With r2SCAN+D3(BJ), we obtain for SSeSn2Te2 (P3m1, #156) ((0001) biaxial strain, ε = +2%) a density of states within about 0.2 eV of the Fermi level of 0.193 states/eV per atom, an energy relative to the unstrained cell of 6.623 meV/atom and a mean in-plane stress, positive in tension of 1.806 GPa.
Calculations on Co2NbTi (Fm-3m, #225) with r2SCAN meta-GGA yield a density of 7.675 g/cm³, a mean distance to the nearest neighbour of 2.629 Å, a lattice constant a of 6.072 Å and a mean distance from the Ti site to its 8 nearest neighbours of 2.629 Å.
With DFT (PBEsol), we obtain for Be2Ge2P3Sb (C2) a formation energy of -0.16 eV per atom.
Calculations on Zr3WIn2C2 (P3m1) with r2SCAN+SOC yield a formation energy of -0.60 eV per atom.